DFT results

rhombohedral In2CoNiSb2 (space group R3m, No. 160), (11-20) face, 4.3 Å thick by HSE12 -> density of states within about 0.2 eV of the Fermi level 0.265 states/eV per atom
NaTaN2 (space group I-42d), O substituting for N, 1 in 16 by r2SCAN+D3(BJ) -> substitution energy -1.31 eV
monoclinic RbAuSeS2 (space group C2/c, No. 15), (010) face, 12.4 Å thick by HSE06 hybrid DFT -> electron affinity 2.34 eV
Sr2CdO3 (space group P-3m1), (10-10) surface, 9.2 Å film by r2SCAN meta-GGA -> surface energy 1.37 J/m2